PET-OMAD-S+D3(BJ) (machine-learned potential) run on MgBaPH (space group P63mc) (remark: without LO-TO splitting) finished: highest-frequency Γ mode without LO–TO splitting = 1148 cm⁻¹